First-principles data

PBEsol+SOC run on HfV (space group Pm-3m), spins parallel finished: magnetic moment = 0.93 μB/atom
r2SCAN run on Y2WMoSi2C (space group Cm), [001] axis strained uniaxially by -2% finished: longest distance from C to its first shell of neighbours = 2.012 Å, mean transverse strain = 0.590 %
r2SCAN run on Ag2Zn2AlGaSe6 (space group P1) finished: volume = 24.1 Å³/atom
PBEsol run on Ag2CaCl4 (space group C2/m) finished: formation energy = -1.28 eV/atom
LDA run on GaSnBi2 (space group Fm-3m) finished: volume = 26.2 Å³/atom
RPA@r²SCAN run on CO (space group Fm-3m) (remark: doubtful: it includes the strain energy of another functional's geometry) finished: energy relative to the P213 structure = 2978 meV/atom
LDA run on Sc8AsPBi6 (space group Immm), biaxial ε∥ = +1%, (100) plane finished: density of states within about 0.4 eV of the Fermi level = 0.293 states/eV per atom
r2SCAN run on Nb2Ru5Al (space group Pmmm) finished: formation energy = -0.30 eV/atom